Computed values

Task: estimate the DFT-PBE result for ordered Sn$_{0.3}$Ge$_{0.4}$Si$_{0.3}$ [Cm] (-0.8% biaxial strain parallel to (100)).
Answer: ΔE vs. the undeformed cell 1.455 meV atom⁻¹ and average in-plane stress (tensile positive) -1.030 GPa

Task: estimate the DFT (LDA) result for InAlSeTe [P3m1].
Answer: CBM effective mass 0.11 mₑ